Rb2YGaCl6 in R-3; HSE06; theoretical lowest direct bandgap: 4.42 eV; theoretical energy gap including spin-orbit interaction: 4.42 eV
mercury cadmium bromide (HgCdBr3) in C2/m; r²SCAN+rVV10; theoretical lowest direct bandgap: 2.85 eV; theoretical energy gap including spin-orbit interaction: 2.83 eV
magnesium vanadium oxide (Mg2VO4) in I41/amd; HSE06; theoretical lowest direct bandgap: 2.37 eV
CrPaO4 in Pbcn; HSE06; theoretical lowest direct bandgap: 4.26 eV; theoretical energy gap including spin-orbit interaction: 4.00 eV
rubidium sodium ytterbium fluoride (Rb2NaYbF6) in R-3; HSE06; theoretical lowest direct bandgap: 6.80 eV
barium indium aluminum oxide (Ba3InAl2O8) in C2/m; HSE06; theoretical lowest direct bandgap: 2.42 eV
Li3AlBi2 in Ibam; HSE06; theoretical lowest direct bandgap: 0.74 eV; theoretical energy gap including spin-orbit interaction: 0.00 eV
LiCuHfSe3 in P21/m; HSE06; theoretical lowest direct bandgap: 1.06 eV; theoretical energy gap including spin-orbit interaction: 0.99 eV; theoretical lowest direct energy gap with spin–orbit effects: 1.04 eV
ordered InAs0.25P0.75 in Amm2; HSE06; theoretical lowest direct bandgap: 1.11 eV; theoretical energy gap including spin-orbit interaction: 1.06 eV
α-diterbium trisulfide; HSE06 (remark: 4f levels left out); theoretical lowest direct bandgap: 1.32 eV
sodium lithium zinc oxide (NaLiZn3O4) in Cm; HSE06; theoretical lowest direct bandgap: 3.13 eV; theoretical energy gap including spin-orbit interaction: 3.12 eV
AgSbSBr2 in Cmcm; HSE06; theoretical lowest direct bandgap: 1.13 eV; theoretical energy gap including spin-orbit interaction: 1.08 eV; theoretical lowest direct energy gap with spin–orbit effects: 1.08 eV